rVV10 gives HfVSe2Te2 (P-3m1, no. 164) an atomic volume of 26 Å³/atom.
DFT (PBEsol) predicts that MnCaSe2 (R-3m, no. 166) (remark: not the ground state) has a ρ of 4.761 g/cc, a mean NN distance of 2.760 angstrom, a unit cell dimension a of 3.980 angstrom, a c-axis lattice parameter of 19.30 angstrom and an average Ca-site bond length (12 nearest neighbors) of 3.428 angstrom.
MS0 gives Be5Pt (F-43m) an atomic volume of 9 Å³/atom.
DFT (PBEsol) gives Ta2CrCo (Fm-3m, no. 225) (remark: without LO-TO splitting) a highest-frequency Γ mode without LO–TO splitting of 269 cm-1.
DFT (r2SCAN) predicts that ZrTiSi (I4/mmm, no. 139) has a ΔE_f of -0.8 eV/atom.
hybrid DFT (HSE06) predicts that CoPt2Ni (P2/m, no. 10) (biaxially strained by -1.2% in the (001) plane) has an atomic volume of 13 Å³/atom.
DFT (r2SCAN) gives BaSrCa2Zn2Te6 (Amm2, no. 38) a ρ of 5.050 g/cc, a mean NN distance of 2.883 angstrom, a unit cell dimension a of 11.89 angstrom, a unit cell dimension b of 4.470 angstrom, a c-axis lattice parameter of 14.87 angstrom and an average distance between Ba and its 6 nearest neighbours of 3.507 angstrom.
hybrid DFT (HSE06) gives D022 TaAl3 a density of states within about 0.4 eV of the Fermi energy of 0.125 states/eV per atom.
DFT (PBEsol) gives Ga2BNSb2 (Imm2, no. 44) a ΔE_f of 0.1 eV/atom.
PBE0-1/3 gives MgV2O6 (C2/m, no. 12) (ε_[100] = -2.4%, uniaxial) (remark: doubtful: a label or description may not fit the structure that was computed) a calculated band-gap energy of 5.8 eV.
DFT (LDA) predicts that LaYCu2S4 (P-3m1, no. 164) has an atomic volume of 26 Å³/atom.
vdW-DF-cx gives YHBrI (P63mc, no. 186) (1 GPa) an atomic volume of 23 Å³/atom.
DFT (r2SCAN) gives ZnCd4SSe4 (Imm2, no. 44) (remark: without LO-TO splitting) a highest-frequency Γ mode without LO–TO splitting of 270 cm-1.
DFT (PBEsol) gives CaZnO2 (Cmcm, no. 63) a min. optical phonon freq. at Γ (imag. as negative) of -55.15 cm-1, a ⟨ε_∞⟩ of 4.339 and an isotropically averaged refractive index n(λ → ∞) of 2.083.
r²SCAN+D3(BJ)-ATM predicts that Zr4InN2S (P-6m2, no. 187) has a density of states within about 0.2 eV of the Fermi energy of 0.373 states/eV per atom.
HISS gives In2Ga4AlN7 (Imm2, no. 44) a calculated smallest valence-to-conduction band gap at the same k-point of 2.621 eV.
DFT (r2SCAN) predicts that CaAl2As2 (R-3m, no. 166) has a hole effective mass (harmonic mean over directions) of 0.196 m₀.
DFT (LDA) predicts that Ca6Sn2NF (Fm-3m, no. 225) has a maximum zone-centre vibrational frequency of the computational cell of 452.4 cm-1.
DFT (r2SCAN) gives HfGe (Pnma, no. 62) a min. optical phonon freq. at Γ (imag. as negative) of 73.40 cm-1.
hybrid DFT (HSE06) gives Al2BN2P (Imm2) a calculated band-gap energy of 1.8 eV.
DFT (LDA) gives TaMo (Cmmm, no. 65) an atomic volume of 16 Å³/atom.
DFT (PBEsol) predicts that ZrTi3N2 (Amm2, no. 38) has an atomic volume of 13 Å³/atom.
hybrid DFT (HSE06) predicts that Nb4V2CN (P-3m1) has a ΔE_f of -0.5 eV/atom.
PET-MAD-S 1.6 (machine-learned potential) gives Cs2CaMgP2 (P-4m2) an atomic volume of 32 Å³/atom.